We ran dielectric-dependent PBE0 on the Si3Ge–Zr0.8Ta0.2O2.1 interface (remark: a learned potential made the glass; this method failed its lab check) and found that its calculated insulator gap is 5.549 eV.
When F-43m SiGe(110) on Pna21 CdP2(100) is calculated with r²SCAN+rVV10 with HSE06 band edges, the valence offset (film less substrate) is 0.97 eV and the conduction offset (film less substrate) is -0.13 eV.
When SrZn2P2(0001) [P-3m1] deposited on Li2O(111) [Fm-3m] is calculated with r²SCAN+rVV10 with HSE06 band edges, the valence offset (film less substrate) is 2.55 eV and the conduction offset (film less substrate) is -2.67 eV.
When Pd(001) on YVO4(100) (zircon structure) is calculated with r²SCAN+rVV10, the spacing is 1.89 Å.
When crystalline W3TiC4 on amorphous Al2O3 is calculated with r2SCAN meta-GGA (remark: a learned potential made the glass; this method failed its lab check), the effective work function is 4.067 eV.
When Ni3Sn4(001) [C2/m] deposited on GaAs(100) [F-43m] is calculated with r²SCAN+rVV10, the shortest distance across is 2.33 Å and the interface dipole is -0.53 eV.
We ran r²SCAN with HSE06 band edges on MgGa2 on CdZnTe2(001) (remark: this method failed its lab check) and found that its electron barrier is 0.62 eV and its hole barrier is 0.86 eV.
When CdGeAs2(101) [I-42d] deposited on Si3N4(11-20) [P63/m] is calculated with r²SCAN+rVV10 with HSE06 band edges, the valence offset (film less substrate) is 0.64 eV and the conduction offset (film less substrate) is -4.69 eV.